Formula; Case; Method; Remark; Result
amorphous InGaZnO4; O atom (bonded to 1 In, 1 Ga and 1 Zn at 1.86 to 2.10 Å), defect-free, quenched sample 1; LAK on r2SCAN geometries; "such values missed their lab check; a learned potential made the glass"; quadrupole coupling C_Q of ¹⁷O 3.98 MHz
amorphous In-Ga-Zn-O (In:Ga:Zn = 1:2:1); "O atom (bonded to 2 Ga and 1 Zn; 2.87 Å from the defect) at an O vacancy (charge +2; the missing O was bonded to 2 In and 1 Ga; nearest metals Ga at 2.0 Å, In at 2.0 Å, In at 2.9 Å, In at 3.4 Å and Ga at 3.5 Å)"; r2SCAN; "such values missed their lab check; a learned potential made the glass; includes a lasting rearrangement of the glass"; "quadrupole coupling C_Q of ¹⁷O 4.99 MHz; field-gradient asymmetry η 0.81"
amorphous Ga-Zn-O with Ga:Zn = 1:2; "O atom (bonded to 1 Ga and 3 Zn; 3.46 Å from the defect) at interstitial H (charge -1; as a hydroxyl; nearest metals Ga at 2.3 Å, Zn at 2.3 Å, Zn at 2.4 Å, Zn at 2.6 Å and Zn at 2.7 Å)"; HSE06 on r2SCAN geometries; "such values missed their lab check; a learned potential made the glass; metals trap two of the electrons, and in HSE06 such forms are almost never as stable as charge +1; includes a lasting rearrangement of the glass"; quadrupole coupling C_Q of ¹⁷O -1.58 MHz
amorphous In-Ga-Zn-O (In:Ga:Zn = 1:1:2); O atom (bonded to 3 In and 1 Zn at 1.97 to 2.30 Å), defect-free, melt-quenched sample 2; r2SCAN; "such values missed their lab check; a learned potential made the glass"; "quadrupole coupling C_Q of ¹⁷O 2.88 MHz; field-gradient asymmetry η 0.74"
amorphous In-Ga-Zn oxide (In:Ga:Zn = 1:3:2); "O atom (bonded to 2 Ga and 1 Zn; 3.01 Å from the defect) at an O vacancy holding one H (charge -1; as H on metal; the missing O was bonded to 1 In, 1 Ga and 1 Zn; nearest metals Zn at 1.8 Å, In at 2.3 Å, Ga at 2.8 Å, Zn at 3.2 Å and Ga at 3.5 Å)"; r2SCAN; "such values missed their lab check; a learned potential made the glass; metals trap two of the electrons, and in HSE06 such forms are almost never as stable as charge +1; includes a lasting rearrangement of the glass"; "quadrupole coupling C_Q of ¹⁷O 5.54 MHz; field-gradient asymmetry η 0.46"
amorphous In-Ga-O with In:Ga = 2:1; "O atom (bonded to 2 In and 1 Ga; 3.39 Å from the defect) at an O vacancy holding one H (charge +1; as H on metal; the missing O was bonded to 1 In and 2 Ga; nearest metals Ga at 2.1 Å, Ga at 2.5 Å, In at 3.1 Å, Ga at 3.2 Å and Ga at 3.6 Å)"; HSE06 on r2SCAN geometries; "such values missed their lab check; a learned potential made the glass"; quadrupole coupling C_Q of ¹⁷O 5.61 MHz
amorphous In-Ga-Zn-O (In:Ga:Zn = 4:1:1); "O atom (bonded to 3 In and 1 Zn; 3.91 Å from the defect) at interstitial H (charge -1; as a hydroxyl; nearest metals Zn at 2.5 Å, In at 2.8 Å, In at 2.8 Å, Ga at 3.0 Å and Ga at 3.1 Å)"; LAK on r2SCAN geometries; "such values missed their lab check; a learned potential made the glass; it may ionize in a larger cell; metals trap two of the electrons, and in HSE06 such forms are almost never as stable as charge +1"; quadrupole coupling C_Q of ¹⁷O -2.11 MHz
amorphous In-Ga-Zn-O (In:Ga:Zn = 3:1:2); "O atom (bonded to 3 In and 1 Zn; 3.00 Å from the defect) at an O vacancy holding one H (charge +1; as H on metal; the missing O was bonded to 3 In; nearest metals In at 2.0 Å, In at 2.0 Å, In at 2.2 Å, Ga at 3.5 Å and Zn at 3.7 Å)"; LAK on r2SCAN geometries; "such values missed their lab check; a learned potential made the glass; the sign means little, as η is near 1"; quadrupole coupling C_Q of ¹⁷O -1.61 MHz
amorphous In-Ga-O with In:Ga = 1:1; "O atom (bonded to 3 In and 1 Ga; 3.39 Å from the defect) at interstitial H (charge -1; as a hydroxyl; nearest metals Ga at 2.5 Å, In at 2.6 Å, Ga at 2.8 Å, In at 3.2 Å and In at 3.3 Å)"; r2SCAN; "such values missed their lab check; a learned potential made the glass; metals trap two of the electrons, and in HSE06 such forms are almost never as stable as charge +1"; "quadrupole coupling C_Q of ¹⁷O 2.18 MHz; field-gradient asymmetry η 0.15"
amorphous In-Ga-Zn-O (In:Ga:Zn = 2:1:1); "O atom (bonded to 4 In; 2.96 Å from the defect) at interstitial H (charge +1; as a hydroxyl; nearest metals Zn at 2.3 Å, In at 2.6 Å, In at 2.7 Å, In at 2.9 Å and In at 2.9 Å)"; r2SCAN; "such values missed their lab check; a learned potential made the glass"; "quadrupole coupling C_Q of ¹⁷O -2.67 MHz; field-gradient asymmetry η 0.32"
amorphous In-Ga-Zn-O (In:Ga:Zn = 1:3:6); O atom (bonded to 1 Ga and 2 Zn at 1.83 to 1.96 Å), defect-free, melt-quenched sample 1; HSE06 on r2SCAN geometries; "such values missed their lab check; a learned potential made the glass"; quadrupole coupling C_Q of ¹⁷O 5.79 MHz
amorphous In-Ga-O with In:Ga = 1:2; "O atom (bonded to 3 In and 1 Ga; to 2 In and 1 Ga without the defect; 2.74 Å from the defect) at an O vacancy (charge +2; the missing O was bonded to 4 In; nearest metals In at 2.0 Å, In at 2.2 Å, In at 2.5 Å, Ga at 3.2 Å and In at 3.5 Å)"; r2SCAN; "such values missed their lab check; a learned potential made the glass; includes a lasting rearrangement of the glass"; "quadrupole coupling C_Q of ¹⁷O 6.16 MHz; field-gradient asymmetry η 0.17"
amorphous In-Ga-Zn-O (In:Ga:Zn = 1:4:1); "O atom (bonded to 3 Ga; 3.03 Å from the defect) at an O vacancy (charge +2; the missing O was bonded to 3 Ga; nearest metals Ga at 1.8 Å, Ga at 2.1 Å, Ga at 2.3 Å, In at 2.8 Å and Ga at 3.3 Å)"; LAK on r2SCAN geometries; "such values missed their lab check; a learned potential made the glass; includes a lasting rearrangement of the glass"; quadrupole coupling C_Q of ¹⁷O -4.67 MHz
amorphous In-Ga-Zn-O (In:Ga:Zn = 2:1:3); O atom (bonded to 4 Zn at 1.92 to 2.00 Å), defect-free, melt-quenched sample 2; HSE06 on r2SCAN geometries; "such values missed their lab check; a learned potential made the glass"; quadrupole coupling C_Q of ¹⁷O 2.16 MHz
amorphous In-Ga-Zn-O (In:Ga:Zn = 1:1:4); "O atom (bonded to 1 In and 3 Zn; 2.78 Å from the defect) at an O vacancy holding two H (charge 0; as two H on metals; the missing O was bonded to 4 Zn; nearest metals Zn at 1.9 Å, Zn at 2.0 Å, Zn at 2.1 Å, Zn at 2.1 Å and Zn at 3.7 Å)"; r2SCAN; "such values missed their lab check; a learned potential made the glass; includes a lasting rearrangement of the glass"; "quadrupole coupling C_Q of ¹⁷O -2.50 MHz; field-gradient asymmetry η 0.61"
amorphous Ga-Zn-O with Ga:Zn = 5:1; "O atom (bonded to 3 Ga; 2.64 Å from the defect) at an O vacancy (charge +2; the missing O was bonded to 1 Ga and 2 Zn; nearest metals Ga at 2.3 Å, Zn at 2.9 Å, Ga at 2.9 Å, Zn at 2.9 Å and Ga at 3.3 Å)"; HSE06 on r2SCAN geometries; "such values missed their lab check; a learned potential made the glass"; quadrupole coupling C_Q of ¹⁷O 6.51 MHz